## gas-phase dissociation HfI(NMe2) → Hf(NMe2) + I
r2SCAN-D4//ωB97X-D3(BJ) results
remark: not checked against measurements; includes a large, rough spin-orbit shift
bond dissociation energy (BDE) at 0 K: 3.79 eV

## wurtzite-structure AlN with 16.7% of its cation sites occupied by Lu, 0 GPa, Al40Lu8N48 quasirandom supercell, single configuration
r2SCAN+rVV10 results
volumetric mass density: 4.851 g/cm3
effective frequency of polar phonons polarised perpendicular to c: 626 cm⁻¹
effective polar phonon frequency along the c axis: 544 cm⁻¹

## an isolated pair of neutral Co and I atoms, lowest electronic state found, positive if the I end is positive
scalar-relativistic r2SCAN results
electric dipole moment μ(r = 0.3 Å): 0.28 D
electric dipole moment μ(r = 0.35 Å): 1.46 D
electric dipole moment μ(r = 0.4 Å): 1.22 D
electric dipole moment μ(r = 0.45 Å): -0.80 D
electric dipole moment μ(r = 0.5 Å): -0.85 D
electric dipole moment μ(r = 0.6 Å): -1.34 D

## Si-C bond-breaking step in wet etching of low-k OSG (modeled by the Si(OH)3-CH3 cluster) by HF plus H3O⁺ in water, explicit solvation by 3 extra waters, 1 molar etchant in preassociated form, associative channel
ωB97M-V/C-PCM//B3LYP-D4 results
remark: this method missed its lab check
ΔG(separated reactants → reactant complex) at 25 °C: 20.6 kJ mol⁻¹
ΔG(separated reactants → TS1) for Si-F formation with 3 H transfers at 25 °C: 69.6 kJ mol⁻¹
ΔG(INT) vs. separated reactants (adduct, 25 °C): 16.6 kJ mol⁻¹
ΔG(25 °C) for separated reactants → TS2 (2 H transfers accompanying Si–C cleavage): 161.6 kJ mol⁻¹
ΔG_PC relative to isolated reactants (T = 25 °C): -87.1 kJ mol⁻¹

## [Sn(C3H2O4)(H2O)2] (solvent: water), seesaw, singlet, ligand bound by 2 carboxyl O; ligand, in any protonation state: malonate
ωB97M-V/SMD//B3LYP-D4 with 12 explicit outer waters results
summed IAO partial charge of the outer waters: 0.02 e

## gaseous SiCl2(OiPr)⁺, singlet, cation of: dichloro(isopropoxo)silicon
ωB97X-D3(BJ) results
ZPVE: 2.827 eV

## Sc-doped polar orthorhombic Hf0.5Zr0.5O2 (Pca2₁) with Sc on 6.25% of cation sites and charge-compensating vacancies on 1.56% of O sites, (001) thin film under +3% epitaxial strain, equal biaxial, one Hf15Zr15Sc2O63 SQS supercell, single-domain, Cartesian 1 along the longest lattice vector of the polar cell, 3 along +P with fluorite as the zero of polarization
LDA results
remark: not checked against measurements
piezoelectric modulus d33,f of a laterally clamped film along the surface normal: -6.82 pm/V

## vacancy of Sn beside a vacancy of S in free-standing monolayer 1T-SnS2
HSE06 results
remark: such sites, shapes and spins missed their lab check
total magnetic moment (spin only) in charge state +2: 0.0 Bohr magnetons
total magnetic moment (spin only) in charge state +1: 1 Bohr magnetons
total magnetic moment (spin only) in charge state 0: 0.0 Bohr magnetons
total magnetic moment (spin only) in charge state -1: 1 Bohr magnetons
total magnetic moment (spin only) in charge state -2: 0.0 Bohr magnetons

## OH-terminated amorphous HfO2 (6.7 OH nm⁻²), Al atom (bonded to 2 C and Cl, and to O of the surface) of intact adsorbed AlMe2Cl, surface coverage 0.84 nm⁻²
r2SCAN ΔSCF on r2SCAN+rVV10 geometries results
remark: not checked against measurements; one small patch, and a learned potential made the glass
ΔBE(Al 2p3/2) vs. Al bonded to 2 C and Cl in AlMe2Cl(g): -2.98 eV
initial-state part of the Al 2p3/2 shift (relative to Al bonded to 2 C and Cl in gaseous AlMe2Cl): -1.82 eV
final-state (screening) part of the Al 2p3/2 shift (relative to Al bonded to 2 C and Cl in gaseous AlMe2Cl): -1.16 eV

## aqueous oxidation of the Si-Si bond of SiH-Si across the dimer of a nine-atom cage cut from Si(100) and capped with H (a cluster model of silicon) by HO2⁻, 3 additional explicit waters, etchant concentration 1 mol L⁻¹, via a stepwise oxidation mechanism, not the lowest route located
ωB97M-V/SMD//B3LYP-D4 results
remark: this method missed its lab check
Gibbs free energy of activation ΔG‡ at 25 °C for the greatest climb from the reactants or any previously reached minimum: 47.4 kJ mol⁻¹

## the aqueous cleavage of the Si-N bond of Si(OH)2-NH in the ring Si(OH)2NH(SiH2NH)3 (a cluster model of silicon nitride) by water (helped by H3PO4), 3 further explicit waters, etchant at 1 mol/L, associative path
LC-ωPBE-D3(BJ)/SMD//B3LYP-D4 results
remark: this method missed its lab check; ωB97M-V's Si-N barriers are far below those from measured etch rates
Gibbs free energy of activation ΔG‡ at 25 °C for the greatest climb from the reactants or any previously reached minimum: 47.6 kJ mol⁻¹
log10 of the reaction rate per bond in 1/s from the Eyring equation at 25 °C with 1 M etchant: 4.5

## *SiCl2I → *SiCl2 + *I on CoSi2(111) (Si-terminated)
r2SCAN+rVV10//rev-vdW-DF2 results
remark: not checked against measurements
ΔE of reaction with adsorbates at infinite separation: -0.57 eV

## ordered Hf0.5Zr0.5O2 (Pc, No. 7), Al(Hf)–Vac(O) complex, polar orthorhombic phase, Hf and Zr in alternate (001) planes, charge +2, spin 1/2, on the O site with 2 Hf and 2 Zr at a mean 2.19 Å, about C1 symmetry, nucleus: Hf with 7 O at 2.04 to 2.50 Å, 2.5 Å from the atom with the most spin
HSE06 results
remark: the isotropic part lacks core polarization
¹⁷⁷Hf principal hyperfine coupling constant (smallest in magnitude): -8.03 MHz
intermediate-magnitude principal value of the ¹⁷⁷Hf hyperfine tensor: -8.69 MHz
¹⁷⁷Hf HFC principal value A_ii (greatest in magnitude): -8.96 MHz

## OH-terminated amorphous InGaZnO4 (6.9 OH nm⁻²), surface O atom (bonded to H and Ga; accepting an H bond from O; 0.4 Å below the surface's top heavy atom)
r2SCAN+rVV10 results
remark: one small patch, and a learned potential made the glass; the surface is metastable, as it has a lower form
d_O-H: 0.96 Å
d_O-Ga: 1.82 Å
length of the hydrogen bond accepted from oxygen, measured between H and the acceptor: 2.26 Å

## a free-standing (101) film of 6 cation layers cut from tetragonal (P42/nmc) HfO2, indexed on a 3.6 × 3.6 × 5.2 Å cell, bare, doped with 1 Ba for Hf and 1 O vacancy per 45 Å² cell, dopants in the second cation layer
one-shot HSE06 on r2SCAN+rVV10 orbitals and geometries results
remark: not checked against measurements; the doped film is only metastable
solution energy (taking up rock-salt BaO and giving off monoclinic HfO2): -0.110 eV per Ba

## the aqueous half-reaction [Co(C4H4O6)(H2O)4]⁺ + e⁻ ⇌ [Co(C4H4O6)(H2O)3] + H2O, ligand, in any protonation state: L-tartrate
r2SCAN-D4/SMD//B3LYP-D4 with 12 explicit outer waters results
remark: the method's mean absolute error on like measurements is 0.30 V
standard electrode potential relative to the standard hydrogen electrode (SHE): 0.73 V

## In_i in a-SiN:H ([H] = 20 at.%), q = +1 e, averaged over the simulation cells
HSE06 on r2SCAN geometries results
remark: not checked against measurements; the glass is a bond-switching model; the guest binds to a flaw of the glass in some cells
ΔE‡ for 10 Å migration from the lowest-energy site: 2.35 eV

## Si–O bond rupture on acid hydrolysis of Si(CH3)3-OSi(CH3)3 with H3O⁺ in aqueous medium, direct reaction in 1 M etchant without forming an adduct, 3 extra explicit solvent waters
ωB97M-V/SMD//B3LYP-D4 results
remark: this method missed its lab check; a structure keeps a stray imaginary mode; probably too high, as the hydronium must stay beside the bond
Gibbs energy of the transition state relative to the separated reactants (Si-O forms and Si-O breaks, 25 °C): 83.5 kJ/mol

## an isolated pair of neutral Cl and Sn atoms, lowest electronic state found, relative to the separate atoms
scalar-relativistic CCSD(T) results
remark: not checked against measurements; less sure, as one determinant describes the pair poorly
interaction potential at an internuclear distance of 0.5 Å: 1547.9 eV

## MIM structure with a monoclinic ZrO2(010) dielectric, TiN(001) electrodes and 5.5 × 10¹⁴ cm⁻² of excess O, added Al atom (bonded to 5 O at 1.75 to 2.08 Å; 3.4 Å into the monoclinic ZrO2(010) from the electrode's outer plane) at Al on Zr's site (3.4 Å into the monoclinic ZrO2(010) from the electrode's outer plane) in a stack
r2SCAN ΔSCF results
remark: atoms' shifts narrowly missed their lab check; one small model of the interface; includes a wider rearrangement of the stack; atoms move off their sites; the oxide's binding energies are probably too high
BE(Al 2p) from the Fermi level after calibration against a single measured line: 74.37 eV

## diamond-cubic Ge (Fd-3m), interstitial Li, charge +1, no free-carrier scattering, 1e20 defects/cm³
r2SCAN + T-matrix and Boltzmann transport results
remark: this method missed its lab check on dopants that give free carriers
κ_ph at T = 200 K: 83.1 W/m·K
κ_ph at T = 400 K: 40.4 W/m·K
κ_ph at T = 600 K: 26.4 W/m·K

## clean Cu(111) vs. methylated amorphous SiO2 as a proxy for SiOCH, with Si-CH3 and OH densities of 2.8 and 1.4 nm⁻², initial uptake of bis(ethylcyclopentadienyl)ruthenium after the inhibitor trichloro(propyl)silane (100 Pa; a layer with a one-molecule gap in each cell wherever it stays), precursor gas at 10 Pa
transition-state theory on optB88-vdW//r2SCAN+rVV10 (no better than guessing on published processes) results
remark: r2SCAN+rVV10 missed its lab check on sticking probabilities; first steps on ideal surfaces, not a film's selectivity; one patch of a glass that a learned potential made; the limits are for a further step that takes 1 s or no time; the slab may have a lower form; this approach missed its lab check on selectivity; uptake on Cu(111) may be too high; uptake on SiOCH may be too high
log10 uptake-rate ratio, Cu(111) over SiOCH, at 150 °C (lower bound): 9.4
log10 uptake-rate ratio, Cu(111) over SiOCH, at 250 °C (lower bound): 9.8
log10 uptake-rate ratio, Cu(111) over SiOCH, at 350 °C (lower bound): 7.6
log10(uptake rate on Cu(111) / uptake rate on SiOCH) at 150 °C, upper limit: 18.1
log10(uptake rate on Cu(111) / uptake rate on SiOCH) at 250 °C, upper limit: 13.2
log10(uptake rate on Cu(111) / uptake rate on SiOCH) at 350 °C, upper limit: 10.4

## clean Ru(0001), ordered monolayer of the carboxylic acid C11H5F17O2 (R-COOH → RCOO* + ½ H2, R = 1H,1H,2H,2H-perfluorodecyl), 2.27 × 10¹⁴ molecules/cm², 1 per cell
optB88-vdW on rev-vdW-DF2 geometries results
remark: not checked against measurements; noisy by about 0.05 eV
bare-surface work function Φ_0: 5.32 eV

## α-cristobalite SiO2(101) with 4.9 single silanols per nm², etch step (*O)3HfF + H2O(g) → (*O)2HfF(OH)···*OH (H2O adding across the Hf-O back bond; Hf in place of the reacting Si atom), 1.63 nm² cell
r2SCAN+rVV10 results
remark: charges from the smooth valence density
sum of the Bader charges of the atoms from the gas phase at the TS: 0.02 e
total Bader charge of the gas-derived atoms in the adsorbed product state: 0.05 e

## amorphous TiO2 surface with an OH density of 4.1 nm⁻², reaction O-H* + Ru(cymene)(chd) → O-Ru(cymene)(chd·H)* (Ru(cymene)(chd) = (1,3-cyclohexadiene)(p-cymene)ruthenium), 1.46 nm² of surface per supercell
rev-vdW-DF2//r2SCAN+rVV10 results
remark: r2SCAN+rVV10 missed its lab check on barriers; a lower path may exist; one patch of a glass that a learned potential made
energy barrier with respect to the adsorbed state: 0.45 eV
apparent activation energy relative to the separated reactants: -0.69 eV

## otherwise hydrogen-terminated Si(001) 2x1 surface with rebonded SB-type steps, reaction GeH4(g) → GeH3* + H* (dissociative adsorption) at two neighbouring rebonded atoms at a step's foot (bare Si and bare Si), slab model with a 4.73 nm² lateral cell
transition-state theory on rev-vdW-DF2//r2SCAN+rVV10 results
remark: r2SCAN+rVV10 missed its lab check on barriers
log rate (base 10, s⁻¹ per free site) with the gas at 1 Torr as the initial state, at 400 °C: 4.6
log rate (base 10, s⁻¹ per free site) with the gas at 1 Torr as the initial state, at 600 °C: 4.2
log rate (base 10, s⁻¹ per free site) with the gas at 1 Torr as the initial state, at 800 °C: 4.1
log rate (base 10, s⁻¹ per free site) with the gas at 1 Torr as the initial state, at 1000 °C: 4.0
base-10 logarithm of the rate constant (s⁻¹) at 400 °C, with the adsorbed state as the initial state: 11.5
base-10 logarithm of the rate constant (s⁻¹) at 600 °C, with the adsorbed state as the initial state: 11.6

## bare bixbyite In2O3(111), reaction In(tfac)2* + Htfac(g) → In(tfac)3* + H* (on O) (tfac = trifluoroacetylacetonate) at a top In atom (originally bonded to 5 O), 1.78 nm² cell
ωB97M-V//r2SCAN+rVV10 results
remark: not checked against measurements; a state may be metastable; crowded by its periodic images
energy of reaction for ligand uptake: -1.51 eV

## a 6-atom Ag cluster on Al(111), lowest form found, unreacted with the surface
PBEsol results
remark: the same calculation in r2SCAN+rVV10 missed its lab check; a larger cell may hold a lower, longer shape
binding energy per atom relative to isolated adatoms (positive = bound): 0.37 eV
binding energy of one atom to the rest of the adsorbed cluster, relative to an isolated adatom (positive if bound): 0.55 eV
E/atom above the bulk metal: 0.21 eV
E_b = (E_slab + n E_atom − E_cluster/slab)/n: 2.87 eV
dissociation energy into adsorbed 4-atom and 2-atom clusters: 0.76 eV
dissociation energy into adsorbed 3-atom and 3-atom clusters: 0.68 eV

## Ga2O3 with an amorphous structure, O atom (bonded to 3 Ga; 1.51 Å from the defect) at an O vacancy (charge +2; the missing O was bonded to 3 Ga; nearest metals Ga at 1.9 Å, Ga at 2.0 Å, Ga at 2.1 Å, Ga at 2.7 Å and Ga at 2.9 Å)
LAK on r2SCAN geometries results
remark: such values missed their lab check; a learned potential made the glass
nuclear quadrupole coupling constant C_Q of ¹⁷O: 5.02 MHz

## the reaction CH3CH2CH2* → CH3CH2CH* + H* on Si-terminated tetragonal MoSi2(112)
harmonic transition-state theory on rev-vdW-DF2 results
remark: this method missed its lab check on barriers; the barrier may be too low, as DFT didn't follow the whole path
log10 k_fwd (s⁻¹) at 200 °C: -1.1
log10 k_fwd (s⁻¹) at 300 °C: 1.4
log10 k_fwd (s⁻¹) at 400 °C: 3.1
base-10 logarithm of the per-site reverse rate constant in s⁻¹ at 300 °C and unit coverages: 4.2

## gas-phase dissociative electron attachment e⁻ + BMeBr2 → BBr2 + CH3⁻
B2GP-PLYP-D3(BJ)//ωB97X-D3(BJ) results
remark: not checked against measurements
thermochemical threshold E_th(0 K): 4.44 eV

## single layer of WSe2, recoil ejection of Se from the surface, outermost Se atom with 3 Se-W bonds to the surface, 6.259 eV recoil along the outward surface normal, 1.51 nm² cell, 0 K, single trajectory
r2SCAN molecular dynamics results
selenium height increase Δh at 14.93 fs: 0.56 Å
selenium height increase Δh at 32.44 fs: 1.08 Å
selenium height increase Δh at 52.03 fs: 1.52 Å
selenium height increase Δh at 86.06 fs: 2.02 Å
selenium height increase Δh at 128.06 fs: 2.51 Å
selenium height increase Δh at 176.06 fs: 3.00 Å